* an adlayer of CoCp on Co/Si-terminated CoSi2(110), 1.62 nm² cell: rev-vdW-DF2 (remark: a forced packing, past saturation) work function (4.9 per nm²) 4.52 eV, mean Bader charge per adsorbate (4.9 per nm²) -0.21 e
* amorphous In-Ga oxide (In:Ga = 1:2), O atom (neighbours Ga at 1.86 Å (which has 4 O), Ga at 1.87 Å (4 O), In at 2.10 Å (4 O)), defect-free, quenched sample 7, 1 eV broadening, energy scale calibrated to ZnO's measured peak: r2SCAN with a full core hole (remark: not checked against measurements; a learned potential made the glass) peak cross-section of the O K-edge absorption (1st of 3 peaks) 1.08 Mb, peak cross-section of the O K-edge absorption (2nd of 3 peaks) 1.09 Mb, peak cross-section of the O K-edge absorption (3rd of 3 peaks) 0.50 Mb
* ordered Hf₀.₅Zr₀.₅O₂ (P1̄), Pdᵢ, alloy with an ordered atomic arrangement: HSE06 (remark: a lower state may be missing; less sure for a partly filled d or f shell; a charge may not be stable; the host's gap may be too narrow; this method missed its lab check) transition level above valence band (+3/+2) 0.26 eV, transition level below conduction band (+3/+2) 5.18 eV, transition level above valence band (+2/+1) 3.02 eV, transition level below conduction band (+2/+1) 2.43 eV, transition level above valence band (+1/0) 3.13 eV, transition level below conduction band (+1/0) 2.32 eV
* alpha-quartz O₂Si, V_O-Ge_Si pair, overall spin moment 0 μB when the defect charge is +2, 1 μB when it is +1: HISS (remark: one charge is never the lowest (negative U); an unsure charge correction; the carrier changes its orbital on the way; one vibration describes it poorly; such barriers missed their lab check, and real ones can be far lower) Marcus capture barrier (electron capture at charge +2) 0.88 eV, classical capture barrier from the configuration-coordinate curves (hole capture at charge +1) 0.09 eV, Marcus capture barrier (hole capture at charge +1) 0.00 eV
* Nb on Hf's site in a stack of amorphous HfO2 between TiN(001) electrodes with 5.2 more O per nm², 2.6 Å from the electrode's outer plane at interface 1, at a site bonded to 1 N + 7 O, 8.6×10¹³ per cm²: LAK (remark: one site in one model; not checked against measurements) formation energy at the electrode's Fermi level (against bcc Nb and hcp Hf) 2.54 eV
* Ta adatom on free-standing monolayer 2H-WS₂: rev-vdW-DF2 (remark: the same atoms are lower as another defect; such values missed their lab check) transition level above valence band (+1/0) 0.83 eV, transition level below conduction band (+1/0) 1.04 eV, transition level relative to the vacuum level (+1/0) -5.10 eV, transition level above valence band (0/-1) 1.76 eV, transition level below conduction band (0/-1) 0.10 eV, transition level relative to the vacuum level (0/-1) -4.17 eV
* monoclinic HfO₂, V_O-Sr_Hf pair, at the O site with 3 Hf neighbors (average distance 2.08 Å), spin moment 0 μB in the +2 charge state and 1 μB in the +1 charge state, with the +1 charge state in a metastable structure: HISS (remark: one charge is never the lowest (negative U); this method missed its lab check) transition level above valence band (+2/+1) 4.47 eV, transition level below conduction band (+2/+1) 2.11 eV
* N-covered Ru(101̄0) at a coverage of 2.2 N atoms/nm², starting from the clean surface, surface unit cell of 0.92 nm²: RPBE//r2SCAN+rVV10 (remark: r2SCAN+rVV10 missed its lab check on level shifts; r2SCAN+rVV10's magnetism here may be an artefact) work function 4.87 eV, change in work function from the unmodified surface 0.31 eV
* inward diffusion of F at the Mo/Si-terminated tetragonal MoSi2(110) surface, the most weakly bound atom of an adsorbed layer of 5.6 F atoms/nm² (3 per cell), with the others left on the surface, from its most stable site on the surface to that 2.15 to 4.3 Å deep: RPBE + harmonic transition-state theory on rescaled rev-vdW-DF2 geometries and vibrations (remark: not checked against measurements; a lower route may have been missed; rough, as the saddle is mainly a motion of other atoms; the saddle leads to a state with a displaced host atom) log10 of the rate constant in s⁻¹ (200 °C) -44.4, log10 of the rate constant in s⁻¹ (300 °C) -34.6, log10 of the rate constant in s⁻¹ (400 °C) -27.6
* rhombohedral LaAlO3 (R-3c), Ca on La's site next to N on O's site, in its lowest form at each charge: HSE06 (remark: its two charges lie on unlike sites or axes; not checked against measurements) transition level above valence band (+4/+3) 0.57 eV
* additional Sb atom in phosphosilicate glass (PSG) containing one P atom for every eight Si atoms, EF = E_CBM − Eg/2: r2SCAN (remark: not checked against measurements; the glass is a bond-switching model) most stable charge state 0.00 e
* gas-phase ion-pair formation e⁻ + GeF(hmds) → Ge(hmds)⁺ + F⁻ + e⁻, hmds: bis(trimethylsilyl)amido: r2SCAN-D4//ωB97X-D3(BJ) (remark: not checked against measurements) thermochemical threshold energy at 0 K 7.97 eV